Simulation summary

According to r2SCAN, the (0001) surface of hexagonal Nb₂Mn₃Al (P6₃/mmc) has a work function of 4.17 eV.